First-principles data

[r2SCAN] (101) tetragonal ZnAg2Ca3 surface (P4/mmm), 10.3 Å thick film: surface energy σ = 0.83 J/m^2
[SOGGA] Ba5Mg (C2/m), (100) surface, 20.5 Å film: calculated band gap = 0.00 eV
[rev-vdW-DF2] monoclinic SrGe2I5Br (Cm): volume per atom = 38.3 Å3/atom
[PBEsol] (0001) hexagonal Ni3Mg surface (P6_3/mmc), 4.1 Å thick film (remark: doubtful): net magnetic moment μ = 0.37 μB/atom
[TM] hexagonal Al3NiIr2Ti3 (P-62m), point defect Sn(Al), 1/9 substitution (remark: doubtful: it includes the strain energy of another functional's geometry): ΔE_sub = 0.19 eV
[PBEsol+DMFT] (101) tetragonal CoCr2B2 surface (P4/mbm), 7.8 Å thick film: largest screened d-shell local moment in the paramagnetic phase = 3.972 μ_B, maximum instantaneous local moment of a d shell = 4.123 μ_B
[r2SCAN+rVV10] AgTaO3 (P4/mbm), (100) surface, 11.0 Å film (remark: doubtful: it includes the strain energy of another functional's geometry): surface energy σ = 1.30 J/m^2
[r2SCAN] ScSH (P-6m2), (11-20) surface, 5.2 Å film: VBM depth below vacuum = 4.95 eV